Calculated properties

Within r²SCAN, orthorhombic Ti₂VC₂ [Cmcm, #63] is found to have a nearest neighbours (V–C) of 2.00 Å and a nearest neighbours (Ti–C) of 2.11 Å.
Within r²SCAN, tetragonal NaLi₂USe₄ [I4/mmm, #139] is found to have an energy above hull of 37 meV/atom, a cohesive energy of 3.88 eV/atom, a density of 5.39 g/cm³ and a formation energy with spin-orbit coupling of -1.410 eV/atom.
Within r2SCAN+rVV10, monoclinic Sr₂Au₂Bi₃ [C2/m, #12] is found to have a field gradient Vzz (Sr) of 1.88 ×10²¹ V/m², a field gradient's asymmetry (Sr) of 0.14, a quadrupole coupling size (Sr) of 13.9 MHz and a highest NQR line (Sr) of 2.31 MHz.
tetragonal V₃Cr₂Ga [P4/mmm, #123] was studied in r²SCAN, where its mean Bader basin volume (V) equals 11.7 Å³, its mean Bader basin volume (Cr) equals 14.0 Å³ and its mean Bader basin volume (Ga) equals 16.8 Å³.
K2UI2Cl4 [C2/m] was studied in r2SCAN+U, where its other spins edge below the valence band top equals 0.51 eV and its other spins edge above the conduction band bottom equals 0.98 eV.
tetragonal Sr₂Pt₄BiSb₃ [P4̄m2, #115] was studied in r²SCAN, where its interband ε2 (3 eV) equals 9.0 and its interband ε2 (5 eV) equals 7.9.
Within r2SCAN+rVV10, triclinic C₉H₁₁AlO₂S [P1̄, #2] is found to have an energy above hull of 262 meV/atom, a cohesive energy of 4.78 eV/atom and a density of 1.41 g/cm³.
Within r2SCAN+rVV10, orthorhombic SrAg₂Te₂ [Pnma, #62] is found to have an energy above hull of 44 meV/atom, a cohesive energy of 3.48 eV/atom, a density of 6.55 g/cm³ and a formation energy with spin-orbit coupling of -0.814 eV/atom.
orthorhombic Fe₃Ni₃Rh₂ [Pmmm, #47] was studied in r²SCAN, where its absorption of a small sphere in water (400 to 700 nm) equals 11 μm²/μm³ and its absorption of a small sphere in water (700 to 1350 nm) equals 4.1 μm²/μm³.
Within r2SCAN+rVV10, orthorhombic Ba₄PI₃ [Cmmm, #65] is found to have an interband ε2 (3 eV) of 2.3 and an interband ε2 (5 eV) of 3.0.
LiCu2TaSe4 [P-42m] was studied in r2SCAN+rVV10, where its distance to the next valence band equals 0.28 eV.
Within r²SCAN, tetragonal NpPt₅Si [P4/mmm, #123] is found to have a nearest neighbours (Pt–Si) of 2.48 Å and a nearest neighbours (Np–Pt) of 2.87 Å.
orthorhombic Ba₃SrSn₂ [Ibam, #72] was studied in r²SCAN, where its electrons per atom (filled shells, Ba 5p) equals 6.0, its band centre from the valence band top (filled shells, Ba 5p) equals -14.46 eV, its electrons per atom (filled shells, Sn 5s) equals 1.7, its band centre from the valence band top (filled shells, Sn 5s) equals -6.48 eV, its electrons per atom (filled shells, Sn 5p) equals 4.4 and its band centre from the valence band top (filled shells, Sn 5p) equals -1.08 eV.
Within r2SCAN+rVV10, orthorhombic Ca₄PbBiF [Cmcm, #63] is found to have a field gradient Vzz (F) of -1.17 ×10²¹ V/m² and a field gradient's asymmetry (F) of 0.09.
pyrochlore Cd₂Nb₂O₇ was studied in r²SCAN, where its energy above hull equals 13 meV/atom, its cohesive energy equals 5.52 eV/atom and its density equals 6.19 g/cm³. In the lab, it shows a density of 6.28 g/cm³ (cubic, 298 K).
Within r²SCAN, orthorhombic Ti₆C₄Sb [Cmcm, #63] is found to have an electrons per atom (filled shells, Sb 5p) of 3.7 and a band centre from the Fermi level (filled shells, Sb 5p) of -4.06 eV.
Within r²SCAN, monoclinic Ba₂B₂O₅ [P2₁/c, #14] is found to have an electrons per atom (filled shells, Ba 5p) of 5.9, a band centre from the valence band top (filled shells, Ba 5p) of -10.41 eV, an electrons per atom (filled shells, B 2p) of 1.1, a band centre from the valence band top (filled shells, B 2p) of -4.02 eV, an electrons per atom (filled shells, O 2p) of 5.1 and a band centre from the valence band top (filled shells, O 2p) of -2.24 eV.
Within r2SCAN+U, cubic Sr₄CrTa₃O₁₂ [Im3̄m, #229] is found to have a permittivity at 633 nm (ε1) of 1.6 and a permittivity at 633 nm (ε2) of 0.35.
tetragonal Ba₂CuTeO₆ [I4/mmm, #139] was studied in r2SCAN+U, where its field gradient Vzz (Ba) equals 0.47 ×10²¹ V/m², its field gradient's asymmetry (Ba) equals 0.00, its quadrupole coupling size (Ba) equals 2.67 MHz, its highest NQR line (Ba) equals 1.33 MHz, its field gradient Vzz (Cu) equals -19.7 ×10²¹ V/m² and its field gradient's asymmetry (Cu) equals 0.01.
Na2TlAcBr6 [R3] was studied in r2SCAN shifted to the HSE06 gap+SOC, where its refractive index at 589 nm (across c) equals 1.89 and its refractive index at 589 nm (along c) equals 1.86.
C6H8CdCl2N2 [P21/m] was studied in r2SCAN+rVV10 shifted to the HSE06 gap, where its refractive index at long wavelengths equals 1.79, its electronic permittivity equals 3.22, its refractive index at 589 nm equals 1.84, its birefringence at long wavelengths equals 0.279, its birefringence at 589 nm equals 0.315 and its Abbe number equals 25.
Within r2SCAN+U, Pr2NiO4 [P42/ncm] is found to have an electron density of states mass of 0.66 m_e, an effective density of conduction states at 300 K of 1.3e+19 per cm³, a distance to the next conduction band of its spin of 0.31 eV, a hole mass of 1.1 m_e, a hole density of states mass of 4.3 m_e and an effective density of valence states at 300 K of 2.3e+20 per cm³.
ZrRuIr2 [P4/mmm] was studied in r²SCAN, where its resistivity times mean free path along worst axis equals 6.33 ×10⁻¹⁶ Ω m².
Rh3Pt4Zn2 [C2/m] was studied in r²SCAN (remark: metallic, and in good metals electrons carry most of the heat), where its bulk over shear modulus equals 2.67, its longitudinal sound speed equals 4.69 km/s, its transverse sound speed equals 2.34 km/s, its mean sound speed equals 2.63 km/s, its Debye temperature equals 322 K and its minimum lattice thermal conductivity equals 0.88 W/(m K).
Within r²SCAN, triclinic C₁₆H₁₂O₅ [P1̄, #2] is found to have a r2SCAN gap without the coupling of 1.69 eV.
monoclinic Ca₂Rh₂As [C2/c, #15] was studied in r²SCAN, where its absorption of a small sphere in water (400 to 700 nm) equals 18 μm²/μm³ and its absorption of a small sphere in water (700 to 1350 nm) equals 4.2 μm²/μm³.
Within r²SCAN, tetragonal Mg₅Rh₂ZnIn₂ [P4/mbm, #127] is found to have a colour CIELAB (L*) of 86, a colour CIELAB (a*) of 0.00, a colour CIELAB (b*) of 5 and a colour CIELAB (C*) of 5.
Within r2SCAN+rVV10, hexagonal LaZn₃Sb₃ [P6₃/mmc, #194] is found to have a nearest neighbours (Zn–Sb) of 2.58 Å and a nearest neighbours (La–Sb) of 3.24 Å.
cubic K₂CuRhBr₆ [Fm3̄m, #225] was studied in r2SCAN+rVV10 shifted to the HSE06 gap, where its direct absorption at 589 nm equals 2.7 per μm and its efficiency of an ideal solar cell 0.5 μm thick by direct absorption equals 10.7 %.
Within r²SCAN, triclinic Mg₂Zr₅O₁₂ [P1̄, #2] is found to have a formation energy of -3.54 eV/atom.
monoclinic CaBi₂OsO₈ [P2/m, #10] was studied in r²SCAN, where its states at Fermi level with spin-orbit coupling equals 0.09 per eV per atom.
Tl4Y3BiS8 [R-3m] was studied in r2SCAN+rVV10, where its distance to the next valence band equals 0.82 eV.